With PET-MAD-S 1.6 (machine-learned potential), we obtain for W2RhAl5 [P4/mmm, no. 123] an enthalpy of formation of -0.1 eV per atom.